First-principles data

Pd2Si (P-62m), He trapped at a vacancy of Si, the lowest of the inequivalent Si sites, He next to 9 Pd / r2SCAN meta-GGA / minimum He-Pd distance: 2.46 angstrom / d(He–V_Si) with the vacancy at the nearest ideal Si site: 0.00 angstrom